Computed values

compound; method; remark; result
*CH3CH → *CH3C + *H over Ir(100); r2SCAN+rVV10//rev-vdW-DF2; the same calculation in rev-vdW-DF2 missed its lab check; ETS − EIS, with the adsorbed reactant as initial state 0.14 eV
the reaction Ru(EtCp)* → Ru(cyclo[C(CH2CH2)CHCHCHCH])* + H* on Al/Ru-terminated RuAl(110); rev-vdW-DF2; this method puts whole depositions too far uphill; surface reaction energy ΔE, each adsorbate in its own cell 0.04 eV